RuSi [Pm3̄m], Iᵢ, I kicks out one Si and occupies its site, I2 partial pressure of 1 bar, neglecting compound formation | RPBE on rescaled r2SCAN geometries (remark: not checked against measurements; the small cell strains the interstitial, raising its energy) | log10 of the solubility in I atoms per host atom (100 °C): -160.6 | log10 of the solubility in I atoms per host atom (400 °C): -90.8 | log10 of the solubility in I atoms per host atom (800 °C): -58.4